Calculated properties

| Formula | Space group | Theory | Result |
|---|---|---|---|
| C₁₂H₁₁Cl₃N₃Ru | P1̄, No. 2 | hybrid DFT (HSE06) | computed direct band gap 2.03 eV |
| LaAgOS | Pcca | hybrid DFT (HSE06) | computed direct band gap 3.44 eV; computed fundamental gap including spin–orbit effects 3.37 eV |
| Ba₃OSe₂ | C2/c, No. 15 | r2SCAN+rVV10 | computed direct band gap 2.98 eV |
| La₄PtO₇ | C2/m, No. 12 | hybrid DFT (HSE06) | computed direct band gap 2.71 eV; computed fundamental gap including spin–orbit effects 2.01 eV; computed direct band gap with SOC 2.71 eV |
| NaLiS | P4/nmm, No. 129 | hybrid DFT (HSE06) | computed direct band gap 4.21 eV; computed fundamental gap including spin–orbit effects 4.18 eV |
| C₆H₆N₁₀O₁₀ | P2₁/c, No. 14 | hybrid DFT (HSE06) | computed direct band gap 2.88 eV; computed fundamental gap including spin–orbit effects 2.88 eV |
| C₅H₄ClNO₂ | P2₁/c, No. 14 | r2SCAN+rVV10 | computed direct band gap 2.81 eV |
| C₁₂H₁₂CuN₂O₆ | Cc, No. 9 | hybrid DFT (HSE06) | computed direct band gap 4.18 eV |
| Na₂WTe₄O₁₂ | C2/c, No. 15 | hybrid DFT (HSE06) | computed direct band gap 4.26 eV; computed fundamental gap including spin–orbit effects 4.18 eV; computed direct band gap with SOC 4.20 eV |
| LiTeO2Br | P21/m | hybrid DFT (HSE06) | computed direct band gap 3.88 eV; computed fundamental gap including spin–orbit effects 3.43 eV; computed direct band gap with SOC 3.79 eV |
| ordered Cs₀.₅Li₀.₅NH₂SO₃ | P1̄, No. 2 | hybrid DFT (HSE06) | computed direct band gap 7.30 eV; computed fundamental gap including spin–orbit effects 7.27 eV |
| Li₂HgGa₂I₆ | P1̄, No. 2 | r2SCAN+rVV10 | computed direct band gap 2.15 eV; computed fundamental gap including spin–orbit effects 2.07 eV |
| Cs₅NaCl₆ | C2/m, No. 12 | hybrid DFT (HSE06) | computed direct band gap 6.09 eV; computed fundamental gap including spin–orbit effects 6.02 eV |
| Ba₃NpO₆ | C2/m, No. 12 | DFT (r2SCAN) | computed direct band gap 2.27 eV; computed fundamental gap including spin–orbit effects 1.92 eV |
| C₁₂H₁₆CuN₄O₄ | P2₁/c, No. 14 | hybrid DFT (HSE06) | computed direct band gap 3.99 eV |
| Fr3Rb2AtO6 | C2/m | hybrid DFT (HSE06) | computed direct band gap 2.38 eV; computed fundamental gap including spin–orbit effects 2.40 eV; computed direct band gap with SOC 2.42 eV |
| InAsSe₃S | P1, No. 1 | hybrid DFT (HSE06) | computed direct band gap 2.42 eV; computed fundamental gap including spin–orbit effects 1.92 eV |
| Rb₂PtCl₂F₄ | I4/mmm, No. 139 | hybrid DFT (HSE06) | computed direct band gap 3.49 eV; computed fundamental gap including spin–orbit effects 3.35 eV; computed direct band gap with SOC 3.35 eV |
| rubidium hexafluoridobromate(V) | R3̄m, No. 166 | hybrid DFT (HSE06) | computed direct band gap 5.20 eV; computed fundamental gap including spin–orbit effects 4.93 eV; computed direct band gap with SOC 4.96 eV |
| LuSCl | Pmmn, No. 59 | hybrid DFT (HSE06) | computed direct band gap 3.86 eV; computed fundamental gap including spin–orbit effects 3.82 eV |
| TlYSeS | P6₃mc, No. 186 | hybrid DFT (HSE06) | computed direct band gap 3.11 eV; computed fundamental gap including spin–orbit effects 1.68 eV; computed direct band gap with SOC 2.98 eV |
| Li₈Bi₂PdO₁₀ | C2/m, No. 12 | hybrid DFT (HSE06) | computed direct band gap 2.65 eV; computed fundamental gap including spin–orbit effects 2.56 eV; computed direct band gap with SOC 2.65 eV |
| Tl₂MnPuCl₈ | P2/m, No. 10 | hybrid DFT (HSE06) | computed direct band gap 1.21 eV |
| AgZnAlF₆ | P3̄1c, No. 163 | hybrid DFT (HSE06) | computed direct band gap 4.65 eV; computed fundamental gap including spin–orbit effects 4.57 eV |
| AcFeIO6 | P312 | DFT (r2SCAN) | computed direct band gap 0.80 eV; computed fundamental gap including spin–orbit effects 0.51 eV |
| Y4O4S3 | Amm2 | hybrid DFT (HSE06) | computed direct band gap 3.09 eV; computed fundamental gap including spin–orbit effects 3.09 eV |
| ZrBr₂Cl₂ | P2/c, No. 13 | r2SCAN+rVV10 | computed direct band gap 3.44 eV |
| Ag2V2O7 | Fdd2 | DFT (r2SCAN) | computed direct band gap 0.64 eV |
| SrS3O9 | P21 | DFT (r2SCAN) | computed direct band gap 3.81 eV |
| CrTcO4Cl | P-1 | hybrid DFT (HSE06) | computed direct band gap 1.89 eV |
| Sr₃CdTa₂O₉ | C2, No. 5 | hybrid DFT (HSE06) | computed direct band gap 5.47 eV; computed fundamental gap including spin–orbit effects 5.15 eV; computed direct band gap with SOC 5.40 eV |
| 2H-LaBr2 | P63/mmc | hybrid DFT (HSE06) | computed direct band gap 1.66 eV |